Simulation summary

| compound | system | method | remark | E_vac − E_CBM [eV] |
|---|---|---|---|---|
| MoSSe | sheet | PBEsol | doubtful | 4.37 |
| BiSb3Se2Te4 | sheet, +1.6% uniaxial strain in its plane, at right angles to a shortest lattice vector, other dimensions held | r²SCAN+rVV10 | - | 4.41 |
| antimony sulfobromide (SbSBr) | ultrathin sheet | rev-vdW-DF2 | - | 5.77 |
| In2TeSe | sheet | HSE06@PBE | doubtful | 4.11 |
| Hf2TiS3Se3 | ultrathin sheet, lattice parameters set to Hf2ZrS3Se3 values | LDA | - | 5.52 |
| Pb3GeSSe2Te | ultrathin sheet, +1.5% uniaxial strain along the shortest lattice vector | HSEsol | doubtful | 3.60 |
| In3GaSe4 | sheet | PBEsol | doubtful | 4.40 |
| Ge2SSe | ultrathin sheet, biaxially strained in plane by +0.5% | PBEsol | - | 3.38 |
| arsenic(III) sulfide (As2S3) | ultrathin sheet, uniaxial strain of +2% in the sheet plane, transverse to the shortest primitive vector, no Poisson relaxation | HSE06@PBE | - | 3.50 |
| Bi3SbS3Te3 | ultrathin sheet, biaxially strained in plane by +2% | PBE | doubtful | 5.13 |
| gallium(II) sulfide (GaS) | ultrathin sheet, biaxially strained in plane by +3% | PBE0@PBE | - | 3.72 |
| indium(III) bromide (InBr3) | ultrathin sheet | WC | - | 4.28 |